At the PET-MAD-S 1.6 (machine-learned potential) level, CuAu-ordered AlGaAs2 shows a volume of 22.9 Å³/atom.